Simulation summary

## ZrSiO4 (I41/amd), Y on Zr's site next to interstitial H, charge 0, C1 symmetry, local vibrational mode: the 2nd highest of 4, a bend or wag of H across its bond to O
DFT (r2SCAN) results
remark: the structure may be metastable in r2SCAN
harmonic isotopic shift on replacing ¹⁶O with ¹⁸O at a site 0.99 Å from the defect's H: -3.3 cm⁻¹

## hfac adsorbed on Al/Cu-terminated θ-CuAl2(101), hfac: hexafluoroacetylacetonate
rev-vdW-DF2 results
remark: this method missed its lab check; the surface itself rearranges
reaction energy of formation from gaseous H2O, CH4, HF and H2: 7.54 eV

## SiHCl3 on pristine rutile-type TiO2(110), molecular adsorption, coverage 0.87 nm⁻²
r2SCAN+rVV10 results
remark: not checked against measurements; depends on the slab's thickness; at best metastable, as a reacted form is lower in r2SCAN+rVV10
E_ad (negative values indicate attraction to the surface): -0.82 eV

## a single W adatom on Al(111) with Mg in a quarter of its top layer
transition-state theory on RPBE results
remark: not checked against measurements; the adatom is metastable, as it's lower once it enters or rearranges the surface; functionals disagree on its spin; the added element's arrangement is assumed; the prefactor is assumed, and may be tenfold off; only a scale, as the barrier is under 3 kT
exchange rate per path with a surface atom at 400 °C: 1.2e+12 s⁻¹

## H2O2 adsorbed on the MeCp-precovered Rh(111) surface (1.9 MeCp/nm²), 1.57 nm² of surface per periodic cell
r2SCAN+rVV10//rev-vdW-DF2 results
remark: the same calculation in rev-vdW-DF2 missed its lab check on clean surfaces; the slab's lower magnetic state isn't used
adsorption energy, with more negative values meaning stronger binding: -0.85 eV

## SiO2 on the polar faces of 4H-SiC, Si vacancy (charge -3; spin moment 1 μB; 3.8 Å into the 4H-SiC from the interface at the C face (000-1) of 4H-SiC; nearest its centre are C at 2.0 Å, C at 2.1 Å and C at 2.1 Å) in a stack
PBEsol on HSE06 geometries results
remark: atoms' shifts narrowly missed their lab check; one small model of the interface
defect-induced initial-state C 1s core-level shift for one atom 2.0 Å from the defect center: -2.61 eV
defect-induced C 1s core-level binding energy shift (initial-state approximation, single atom at 2.1 Å from the defect centre, 3rd highest in value of 3 groups there): -2.64 eV
change in C 1s binding energy on introducing the defect (initial-state model, single-atom value, 2nd highest among 3 kinds of site 2.1 Å from the defect centre): -2.54 eV
defect-induced ΔE_B(C 1s) (initial state, one atom 2.1 Å from the defect center, highest of 3 distinct values there): -1.38 eV
initial-state ΔBE of Si 2p induced by the defect, mean of 2 atoms at 3.0 Å from the defect's centre, the 3rd most positive of 3 sorts at that distance: -1.58 eV
initial-state Si 2p chemical shift caused by the defect, mean over 4 atoms at d = 3.0 Å from the defect's centre, the 2nd highest of 3 groups there: -1.51 eV

## interstitial hydrogen close to the interface between Al2O3 and In0.5Ga0.5As(110), 8.0 Å into the In0.5Ga0.5As from interface 2, the lower (110) face of In0.5Ga0.5As against Al2O3, bonded to 1 As at charge +1, bonded to 1 Ga at charge -1
DFT (r2SCAN) results
remark: one site in one model; one charge is only metastable; the same calculation in HSE06 missed its lab check
(+1/0) charge transition level above the VBM of In0.5Ga0.5As: 0.79 eV
(+1/-1) charge transition level above the VBM of In0.5Ga0.5As: 0.49 eV
(0/-1) charge transition level above the VBM of In0.5Ga0.5As: 0.20 eV

## the reaction Ru(cyclo[CH2CHCHCHCHCH])* → Ru* + cyclo[CH2CHCHCHCHCH]* on Ru(0001) precovered with 3.9 CO per nm², 1.02 nm² cell
rev-vdW-DF2 results
remark: this method missed its lab check on clean surfaces' barriers; DFT didn't follow the whole path
activation energy from the adsorbed reactant: 0.80 eV
reverse activation energy relative to the separately adsorbed products: 1.26 eV

## a single Al adatom on W(211)
DFT (PBEsol) results
exchange-reaction energy with a surface atom: 0.828 eV

## diamond cubic Si (#227), platinum–tellurium complex (Pt_Si–Te_Si), total spin moment of 1 μB in the +1 charge state and 0 μB in the 0 charge state
HISS results
remark: the spin is unsure; such values missed their lab check
energy released on relaxing charge state +1 from the equilibrium geometry of charge state 0 to its own: 0.20 eV
Huang-Rhys parameter for charge state +1, from the relaxed geometry of charge state 0: 14
effective harmonic phonon energy of the q = +1 potential energy curve in the +1/0 configuration coordinate diagram: 15 meV
energy released on relaxing charge state 0 from the equilibrium geometry of charge state +1 to its own: 0.18 eV
Huang-Rhys parameter for charge state 0, from the relaxed geometry of charge state +1: 13
effective harmonic phonon energy of the q = 0 potential energy curve in the +1/0 configuration coordinate diagram: 14 meV

## H_i defect in amorphous In-Si oxide, cation ratio In:Si = 5:1, model 2 (155 atoms/cell)
hybrid DFT (HSE06) results
remark: a learned potential made the glass; not checked against measurements; the RPA puts such levels lower in energy
E_c − E(+1/-1) between the ground-state sites of the two charge states (q = -1: hydride only): -0.99 eV
(+1/-1) charge transition level below the conduction band minimum, between the most stable site of each charge state: -0.54 eV

## gaseous VHEt3, name: triethylhydridovanadium
ωB97X-D3(BJ) results
Hirshfeld spin population on each ethyl ligand: -0.01

## polar orthorhombic (Pca21) Hf0.25Zr0.75O2 with Y on 6.25% of the cation sites and compensating vacancies on 1.56% of the O sites, stress-free, one quasi-random Zr23Hf7Y2O63 cell
r2SCAN+rVV10 results
mean q_B(Y): 2.24 e
mean q_B(Zr): 2.69 e
mean q_B(Hf): 2.72 e
mean q_B(O): -1.35 e

## SiO2(101) (α-cristobalite, single SiOH: 4.9 nm⁻²), Se atom (in C3H9ClSbSeSi; bonded to Si and Sb; accepting an H bond from O) of the adsorbed product of the step O-SbCl2* + Se(SiMe3)2 → O-SbCl(Se(SiMe3))* + SiMe3Cl (earlier: SbCl3 binds at O-H and loses Cl as HCl), coverage = 0.61/nm2
HSE06 ΔSCF on r2SCAN+rVV10 geometries results
remark: not checked against measurements; the product may have lower forms; less sure, as electrons probably drifted into a level that the hole pulls down
core-level Se 3d5/2 binding-energy shift (relative to Se bonded to 2 Si in gaseous Se(SiMe3)2): 0.04 eV

## WO3 (amorphous), reaction W-O + HCl → W-Cl + H-O of one molecule with one W-O bond, scission of a representative 1.93 Å bond, with 6 O around the attacked tungsten and 2 W subtending 109° at the leaving oxygen
r2SCAN+rVV10 results
remark: a learned potential made the glass; its cells are open ones, with large voids; the attacked bond doesn't fully break
theoretical E_g(Γ) at the transition state: 1.70 eV
theoretical Γ-point electronic gap of the cell in the reaction's final state: 2.52 eV

## clean (111)-oriented copper surface, one impact of a neutral 25 eV Kr atom, normal incidence, impact parameters 0.71 Å and 1.90 Å to two topmost Cu atoms, T = 0 K, at maximum force on the projectile
RPBE on r2SCAN geometries results
remark: not checked against measurements; one trajectory, not a mean
potential energy change ΔE_pot from the resting slab and far-off projectile: 12.23 eV